Task: estimate the MACE-MPA-0 (machine-learned potential) result for Au1 Cu1 O1 S1 (space group R3m).
Answer: enthalpy of formation 0.03 eV atom⁻¹